Crystal; Symmetry; Case; Theory; Remark; Result
Mn₂Ru₅RhGa₄ intermetallic; Cm; biaxial ε∥ = +1%, (010) plane; DFT (PBEsol); not the ground state; "maximum first-shell Ru–neighbour separation r_max 3.031 Å; (010) out-of-plane strain -0.944 %"
Ru₄NiCu₃Al₈ intermetallic; Amm2; biaxial ε∥ = -1%, (010) plane; r2SCAN meta-GGA; -; "maximum first-shell Ru–neighbour separation r_max 3.031 Å; (010) out-of-plane strain 0.892 %"
HfRuGe; Pnma; -1% biaxial strain in the (100) plane; r2SCAN meta-GGA; -; "maximum first-shell Ru–neighbour separation r_max 2.505 Å; (100) out-of-plane strain 0.851 %"
RuAl₂ intermetallic; Fddd; +2.4% [010] uniaxial strain; HSE06 hybrid DFT; -; "maximum first-shell Ru–neighbour separation r_max 2.723 Å; mean transverse normal strain -0.388 %"